crystal	symmetry	system	functional	length of the most stretched W–W bond at 17.5% shear strain [Å]	length of the most stretched W–W bond at 19.2% shear strain [Å]	length of the most stretched W–W bond at 21% shear strain [Å]
W	Im-3m, cubic	sheared along [-1-11] on the (112) plane with hydrostatic pressure held at 4 GPa, remaining stresses relaxed, stress and strain referenced to the hydrostatically compressed crystal	r2SCAN	3.447	3.479	3.511